Calculated properties

When Sc4GaAlO in Cmcm is calculated with r2SCAN, the resistivity times mean free path along worst axis is 106 ×10⁻¹⁶ Ω m².